Ta5Ti3 (Im-3m, cubic) by PET-OMat-S (machine-learned potential) -> Hill shear modulus 21.77 GPa, modulus of elasticity (Hill average) 62.25 GPa, elastic tensor component C11 164.3 GPa, elastic tensor component C12 139.6 GPa, elastic tensor component C44 31.77 GPa, Voigt-Reuss-Hill Poisson ratio ν_VRH 0.430
CuAlS2 (P42/m) by HSE06 (remark: doubtful: the cell may not be fully relaxed) -> Hill shear modulus 6.22 GPa, modulus of elasticity (Hill average) 9.86 GPa, elastic tensor component C11 14.59 GPa, elastic tensor component C12 -2.82 GPa, elastic tensor component C13 -9.94 GPa, elastic tensor component C33 39.51 GPa
Ti2CoCu (P4/mmm) by EAM (force field) -> Hill shear modulus 32.27 GPa, modulus of elasticity (Hill average) 88.91 GPa, elastic tensor component C11 131.2 GPa, elastic tensor component C12 113.8 GPa, elastic tensor component C13 118.5 GPa, elastic tensor component C33 124.0 GPa
Ni2TaW5 (P-4m2, tetragonal) by PET-OMat-S (machine-learned potential) -> Hill shear modulus 109.8 GPa, modulus of elasticity (Hill average) 289.2 GPa, elastic tensor component C11 514.2 GPa, elastic tensor component C12 134.7 GPa, elastic tensor component C13 138.4 GPa, elastic tensor component C33 516.6 GPa
FePt3Ni2 (Cmmm) by SevenNet-0 (machine-learned potential) -> Hill shear modulus 71.68 GPa, modulus of elasticity (Hill average) 193.2 GPa, Voigt-Reuss-Hill Poisson ratio ν_VRH 0.348, polycrystalline longitudinal sound velocity 4.436 km/s, transverse acoustic velocity v_T in polycrystalline form 2.144 km/s, θ_D^el 301.6 K
Mg3Pb3S2Se4 (P-3m1, trigonal) by SevenNet-l3i5 (machine-learned potential) -> Hill shear modulus 27.00 GPa, modulus of elasticity (Hill average) 69.82 GPa, elastic tensor component C11 85.31 GPa, elastic tensor component C12 38.81 GPa, elastic tensor component C13 41.15 GPa, elastic tensor component C33 93.53 GPa
InNi9Sn2 (P-6m2, hexagonal) by PET-OMat-S (machine-learned potential) -> Hill shear modulus 21.29 GPa, modulus of elasticity (Hill average) 60.32 GPa, elastic tensor component C11 117.8 GPa, elastic tensor component C12 110.0 GPa, elastic tensor component C13 127.6 GPa, elastic tensor component C33 207.3 GPa
CaLaSe2 (P4/mmm, tetragonal) by PET-MAD-S 1.6 (machine-learned potential) -> Hill shear modulus 34.29 GPa, modulus of elasticity (Hill average) 87.47 GPa, elastic tensor component C11 109.5 GPa, elastic tensor component C12 67.10 GPa, elastic tensor component C13 21.39 GPa, elastic tensor component C33 146.2 GPa
CaO8Se2Tl2 (R-3m, rhombohedral) by SevenNet-0 (machine-learned potential) -> Hill shear modulus 2.91 GPa, modulus of elasticity (Hill average) 8.15 GPa, elastic tensor component C11 37.09 GPa, elastic tensor component C12 29.90 GPa, elastic tensor component C13 4.37 GPa, elastic tensor component C33 10.03 GPa
Na2PdCl6 (sodium hexachloropalladate) (R-3, rhombohedral) by vdW-DF-cx -> Hill shear modulus 8.35 GPa, modulus of elasticity (Hill average) 21.94 GPa, elastic tensor component C11 35.77 GPa, elastic tensor component C12 15.03 GPa, elastic tensor component C13 14.44 GPa
Sb3SeY4 (Pmm2, orthorhombic) by PET-OMat-S (machine-learned potential) -> Hill shear modulus 35.65 GPa, modulus of elasticity (Hill average) 88.81 GPa, Voigt-Reuss-Hill Poisson ratio ν_VRH 0.246, polycrystalline longitudinal sound velocity 4.325 km/s, transverse acoustic velocity v_T in polycrystalline form 2.511 km/s, θ_D^el 268.9 K
Au3Co3Mn2 (Pmmm, orthorhombic) by MACE-MPA-0 (machine-learned potential) -> Hill shear modulus 60.09 GPa, modulus of elasticity (Hill average) 158.7 GPa, Voigt-Reuss-Hill Poisson ratio ν_VRH 0.321, polycrystalline longitudinal sound velocity 4.248 km/s, transverse acoustic velocity v_T in polycrystalline form 2.182 km/s, θ_D^el 298.8 K
ZrGeO4 (Cmmm) by rigid-ion Morse (force field) -> Hill shear modulus 135.3 GPa, modulus of elasticity (Hill average) 348.6 GPa, Voigt-Reuss-Hill Poisson ratio ν_VRH 0.288, polycrystalline longitudinal sound velocity 8.932 km/s, transverse acoustic velocity v_T in polycrystalline form 4.870 km/s, θ_D^el 725.9 K
NbSiC2 (P3m1) by SevenNet-l3i5 (machine-learned potential) -> Hill shear modulus 61.35 GPa, modulus of elasticity (Hill average) 165.5 GPa, elastic tensor component C11 285.9 GPa, elastic tensor component C12 117.9 GPa, elastic tensor component C13 130.5 GPa, elastic tensor component C33 318.4 GPa
LiZrPdGa (P-43m) by MACE-MPA-0 (machine-learned potential) -> Hill shear modulus 33.43 GPa, modulus of elasticity (Hill average) 89.30 GPa, elastic tensor component C11 111.4 GPa, elastic tensor component C12 80.14 GPa, elastic tensor component C44 55.28 GPa, Voigt-Reuss-Hill Poisson ratio ν_VRH 0.336
BeCd5S2Te4 (P3m1, trigonal) by PBEsol -> Hill shear modulus 14.70 GPa, modulus of elasticity (Hill average) 39.98 GPa, elastic tensor component C11 64.78 GPa, elastic tensor component C12 35.98 GPa, elastic tensor component C13 35.22 GPa
AlZn2Zr5 (I4/mmm, tetragonal) by PET-MAD-S 1.6 (machine-learned potential) -> Hill shear modulus 38.67 GPa, modulus of elasticity (Hill average) 100.2 GPa, elastic tensor component C11 111.6 GPa, elastic tensor component C12 66.09 GPa, elastic tensor component C13 64.21 GPa, elastic tensor component C33 123.3 GPa
BiLuZr (P4/nmm, tetragonal) by PET-OMat-S (machine-learned potential) -> Hill shear modulus 22.95 GPa, modulus of elasticity (Hill average) 61.44 GPa, elastic tensor component C11 72.33 GPa, elastic tensor component C12 53.51 GPa, elastic tensor component C13 49.38 GPa, elastic tensor component C33 144.2 GPa
N3Zr4 (R3m, rhombohedral) by MACE-MPA-0 (machine-learned potential) -> Hill shear modulus 70.80 GPa, modulus of elasticity (Hill average) 188.0 GPa, elastic tensor component C11 329.8 GPa, elastic tensor component C12 106.6 GPa, elastic tensor component C13 113.4 GPa, elastic tensor component C33 309.1 GPa
Ge2NiZr (P4/nmm, tetragonal) by PET-OMat-S (machine-learned potential) -> Hill shear modulus 62.09 GPa, modulus of elasticity (Hill average) 157.9 GPa, elastic tensor component C11 179.9 GPa, elastic tensor component C12 71.82 GPa, elastic tensor component C13 92.00 GPa, elastic tensor component C33 163.8 GPa
CuIr4Ni3 (P-1, triclinic) by MACE-MPA-0 (machine-learned potential) -> Hill shear modulus 108.7 GPa, modulus of elasticity (Hill average) 287.5 GPa, maximum zone-centre phonon frequency ω_max of the modelled cell 233.6 cm^-1, ΔE relative to the Fmm2 configuration 1.375 meV/atom, Voigt-Reuss-Hill Poisson ratio ν_VRH 0.323, polycrystalline longitudinal sound velocity 5.073 km/s
NiPd2Co (I4/mmm) by PET-OMat-S (machine-learned potential) -> Hill shear modulus 77.34 GPa, modulus of elasticity (Hill average) 199.6 GPa, elastic tensor component C11 228.4 GPa, elastic tensor component C12 120.3 GPa, elastic tensor component C13 129.2 GPa, elastic tensor component C33 215.2 GPa
Ta5W2 (I4/mmm, tetragonal) by PET-OMat-S (machine-learned potential) -> Hill shear modulus 56.27 GPa, modulus of elasticity (Hill average) 154.9 GPa, elastic tensor component C11 290.8 GPa, elastic tensor component C12 183.9 GPa, elastic tensor component C13 167.8 GPa, elastic tensor component C33 270.7 GPa
Ag2Al5Cu2Rh (Cm, monoclinic) by PET-OMat-S (machine-learned potential) -> Hill shear modulus 45.65 GPa, modulus of elasticity (Hill average) 119.2 GPa, Voigt-Reuss-Hill Poisson ratio ν_VRH 0.306, polycrystalline longitudinal sound velocity 5.160 km/s, transverse acoustic velocity v_T in polycrystalline form 2.729 km/s, θ_D^el 362.5 K
Ca3CdO4 (Pmmm, orthorhombic) by MACE-MPA-0 (machine-learned potential) -> Hill shear modulus 64.03 GPa, modulus of elasticity (Hill average) 160.1 GPa, Voigt-Reuss-Hill Poisson ratio ν_VRH 0.250, polycrystalline longitudinal sound velocity 6.598 km/s, transverse acoustic velocity v_T in polycrystalline form 3.809 km/s, θ_D^el 523.0 K
CuTa (R-3m, rhombohedral) by ADP (force field) (remark: doubtful: it relaxed to a cell whose proportions differ from the given one's by over 8%) -> Hill shear modulus 60.88 GPa, modulus of elasticity (Hill average) 165.6 GPa, energy relative to the CsCl-type phase 147.4 meV/atom, Voigt-Reuss-Hill Poisson ratio ν_VRH 0.360, polycrystalline longitudinal sound velocity 4.684 km/s, transverse acoustic velocity v_T in polycrystalline form 2.193 km/s
Hg4SSe2Te (R3m, rhombohedral) by Stillinger-Weber (force field) -> Hill shear modulus 17.21 GPa, modulus of elasticity (Hill average) 46.39 GPa, elastic tensor component C11 73.51 GPa, elastic tensor component C12 39.04 GPa, elastic tensor component C13 37.77 GPa, elastic tensor component C33 82.31 GPa
Xe (xenon) (Fm-3m, cubic) by SevenNet-l3i5+D3(BJ) (machine-learned potential) -> Hill shear modulus 0.95 GPa, modulus of elasticity (Hill average) 2.71 GPa, elastic tensor component C11 7.28 GPa, elastic tensor component C12 6.30 GPa, elastic tensor component C44 1.46 GPa, Voigt-Reuss-Hill Poisson ratio ν_VRH 0.432
Se4Ti5 (I4/m, tetragonal) by SevenNet-l3i5 (machine-learned potential) -> Hill shear modulus 34.18 GPa, modulus of elasticity (Hill average) 89.96 GPa, elastic tensor component C11 114.0 GPa, elastic tensor component C12 75.40 GPa, elastic tensor component C13 55.47 GPa, elastic tensor component C33 133.0 GPa
AlCuSe4Sn (Imma, orthorhombic) by PET-OMat-S (machine-learned potential) -> Hill shear modulus 28.60 GPa, modulus of elasticity (Hill average) 74.29 GPa, Voigt-Reuss-Hill Poisson ratio ν_VRH 0.299, polycrystalline longitudinal sound velocity 4.282 km/s, transverse acoustic velocity v_T in polycrystalline form 2.293 km/s, θ_D^el 268.5 K
Mn3Fe2Co2 (Cm) by MEAM (force field) -> Hill shear modulus 50.88 GPa, modulus of elasticity (Hill average) 138.1 GPa, Voigt-Reuss-Hill Poisson ratio ν_VRH 0.357, polycrystalline longitudinal sound velocity 5.362 km/s, transverse acoustic velocity v_T in polycrystalline form 2.530 km/s, θ_D^el 372.6 K
InLaZn2 (Pmma, orthorhombic) by PET-OMat-S (machine-learned potential) -> Hill shear modulus 21.73 GPa, modulus of elasticity (Hill average) 57.72 GPa, ΔE (vs. Cmcm phase) 47.89 meV/atom, Voigt-Reuss-Hill Poisson ratio ν_VRH 0.328, polycrystalline longitudinal sound velocity 3.479 km/s, transverse acoustic velocity v_T in polycrystalline form 1.760 km/s